First-principles data

Compound  Space group  System  Theory  Remark  Result
Ti$_4$MoRh$_{11}$  #38  close pair  HSE12s  -  density of states within about 0.4 eV of the Fermi energy 0.557 states/eV per atom
PuCoAl  P-62m  In substituting for Al, 16.7% In  r2SCAN  doubtful  density of states within about 0.4 eV of the Fermi energy 1.194 states/eV per atom; spin polarization ratio near the Fermi energy 50.23 %; net magnetic moment of the simulation cell (spin only) 26.56 Bohr magnetons; maximum local spin moment 5.084 Bohr magnetons
BaCaCoN$_2$  #12  S-on-N substitution (5-fold site), 8.33% S  r2SCAN  -  density of states within about 0.4 eV of the Fermi energy 0.416 states/eV per atom; spin polarization ratio near the Fermi energy -36.84 %; net magnetic moment of the simulation cell (spin only) 10.32 Bohr magnetons; maximum local spin moment 1.347 Bohr magnetons
AgAu$_3$In$_8$  #89  -  HSE06  doubtful  density of states within about 0.4 eV of the Fermi energy 0.295 states/eV per atom
Pt2PdSi4  R-3m  Ag substituting for Pt, 1 in 8  LDA  -  density of states within about 0.4 eV of the Fermi energy 0.325 states/eV per atom
Ta$_2$TiSi$_3$C$_6$  #156  -  HSE06  -  density of states within about 0.4 eV of the Fermi energy 0.255 states/eV per atom
Mg3Pt3Al2  P63/mcm  neutral Pt interstitial, 32-atom cell  PBEsol  -  density of states within about 0.4 eV of the Fermi energy 0.355 states/eV per atom
Ta$_2$Co  #140  Ni-on-Co substitution, 1 in 8  LDA  -  density of states within about 0.4 eV of the Fermi energy 0.925 states/eV per atom
Ag$_5$Cu$_3$  #8  -  r2SCAN  -  density of states within about 0.4 eV of the Fermi energy 0.273 states/eV per atom
MoSi2-type Ti$_2$Pd  #139  Pt-on-Pd substitution, 5.56% Pt  r2SCAN+D3(BJ)-ATM  -  density of states within about 0.4 eV of the Fermi energy 0.680 states/eV per atom
K$_2$TaSnO$_6$  #225  -  HSE06  -  density of states within about 0.4 eV of the Fermi energy 0.413 states/eV per atom
Nb2MoCo  Fm-3m  Cr substituting for Nb, 1 in 16  r2SCAN  -  density of states within about 0.4 eV of the Fermi energy 0.643 states/eV per atom; spin polarization ratio near the Fermi energy 32.05 %; net magnetic moment of the simulation cell (spin only) 11.46 Bohr magnetons; maximum local spin moment 2.744 Bohr magnetons
ScIrCoB$_2$  #119  neutral Ir-site vacancy, 25-atom cell  LDA  doubtful: the average over energy may be far from the value at the Fermi level itself, and can even change the other way  density of states within about 0.4 eV of the Fermi energy 0.532 states/eV per atom
Nb$_5$W$_2$  #139  -  MS0  -  density of states within about 0.4 eV of the Fermi energy 0.972 states/eV per atom
Mg$_2$ScZn  #216  neutral Zn-site vacancy, 32-atom cell  LDA  -  density of states within about 0.4 eV of the Fermi energy 0.505 states/eV per atom
BaSrCd$_3$Hg  #160  -  AM05  -  density of states within about 0.4 eV of the Fermi energy 0.691 states/eV per atom
SnGe$_{13}$  #1  neutral Sn self-interstitial, 28-atom cell  r2SCAN  doubtful: a label or description may not fit the structure that was computed  density of states within about 0.4 eV of the Fermi energy 0.138 states/eV per atom
In$_3$Se$_2$  #166  S-on-Se substitution, 1 in 14  r2SCAN+rVV10+SOC  -  density of states within about 0.4 eV of the Fermi energy 0.246 states/eV per atom
Zr$_2$Nb$_2$WC$_5$  #8  -  PBEsol  -  density of states within about 0.4 eV of the Fermi energy 0.311 states/eV per atom
cubic ReO$_3$  -  N-on-O substitution, 8.33% N  PBEsol  -  density of states within about 0.4 eV of the Fermi energy 0.195 states/eV per atom
Sr$_3$HfAl$_2$O$_9$  #164  Ga-on-Al substitution, 16.7% Ga  rev-vdW-DF2  -  density of states within about 0.4 eV of the Fermi energy 0.595 states/eV per atom
TiTa$_5$C$_3$  #146  neutral Ta-site vacancy (site 2 of 3), 36-atom cell  r2SCAN  -  density of states within about 0.4 eV of the Fermi energy 0.473 states/eV per atom
Ba$_4$RhO$_6$  #139  La-on-Ba substitution (6-fold site), 1 in 12  r2SCAN  -  density of states within about 0.4 eV of the Fermi energy 0.293 states/eV per atom
Ba2Pd4CuSn3  P-4m2  Cs substituting for Ba, 1 in 8  HSE06  -  density of states within about 0.4 eV of the Fermi energy 0.465 states/eV per atom
TiRuSi  #62  -  rMS-RPBEl  doubtful: the average over energy may be far from the value at the Fermi level itself, and can even change the other way  density of states within about 0.4 eV of the Fermi energy 0.463 states/eV per atom
UAuCu$_4$  #216  Zn-on-Cu substitution, 6.25% Zn  r2SCAN  not the ground state  density of states within about 0.4 eV of the Fermi energy 0.721 states/eV per atom; spin polarization ratio near the Fermi energy 39.04 %; net magnetic moment of the simulation cell (spin only) 9.365 Bohr magnetons; maximum local spin moment 2.148 Bohr magnetons
HfZr$_3$MoC$_5$  #160  F-on-C substitution (site 3 of 5), 1 in 15  PBEsol  -  density of states within about 0.4 eV of the Fermi energy 0.273 states/eV per atom
HfZr$_2$TiSi$_8$  #38  Ta-on-Zr substitution, 1 in 8  rev-vdW-DF2  -  density of states within about 0.4 eV of the Fermi energy 0.307 states/eV per atom
Pt$_3$S$_4$Te$_2$  #12  -  rVV10  -  density of states within about 0.4 eV of the Fermi energy 0.277 states/eV per atom
Ba$_9$SrCa$_2$  #123  neutral Ba-site vacancy (next to 4 Ba and 4 Ca), 24-atom cell  PBEsol  -  density of states within about 0.4 eV of the Fermi energy 1.500 states/eV per atom
HfWO4  I41md  -  MS-PBEl  -  density of states within about 0.4 eV of the Fermi energy 0.368 states/eV per atom
Zr2GaN  P63/mmc  Nb substituting for Zr, 1 in 16  r2SCAN  -  density of states within about 0.4 eV of the Fermi energy 0.364 states/eV per atom